Cd<sub>2</sub>MgZn<sub>3</sub>Se<sub>6</sub> (P1) was studied in r2SCAN meta-GGA, where its hole effective mass m<sub>h</sub>* harmonically averaged over directions equals 0.312 m0.
Within r2SCAN meta-GGA, Hg2Cd2SeTe3 (Fmm2) (remark: doubtful: the gap is so narrow that the bands may be inverted) is found to have a hole effective mass m<sub>h</sub>* harmonically averaged over directions of 0.059 m0.
Mg<sub>4</sub>HgZnTe<sub>6</sub> (P3m1) was studied in r2SCAN meta-GGA, where its hole effective mass m<sub>h</sub>* harmonically averaged over directions equals 0.299 m0.
Within DFT-LDA, Ba2AgAs (R-3m) is found to have a hole effective mass m<sub>h</sub>* harmonically averaged over directions of 1.223 m0, a shear modulus (VRH average) of 12.96 GPa, an aggregate Young's modulus Y (VRH) of 33.57 GPa, a C<sub>11</sub> of 50.02 GPa and a C<sub>12</sub> of 16.88 GPa.
ordered Cd<sub>0.5</sub>Zn<sub>0.5</sub>Se<sub>0.25</sub>S<sub>0.75</sub> (C2) was studied in GLLB-SC, where its hole effective mass m<sub>h</sub>* harmonically averaged over directions equals 0.360 m0.
Within r2SCAN meta-GGA, Al<sub>2</sub>SiSe (I-42d) is found to have a hole effective mass m<sub>h</sub>* harmonically averaged over directions of 0.565 m0.
Pb<sub>4</sub>MgTeSe<sub>4</sub> (I4/m) was studied in TM, where its hole effective mass m<sub>h</sub>* harmonically averaged over directions equals 0.303 m0.
Within DFT (PBEsol), BaSr3Br4I4 (I4mm) (remark: doubtful) is found to have a hole effective mass m<sub>h</sub>* harmonically averaged over directions of 1.213 m0.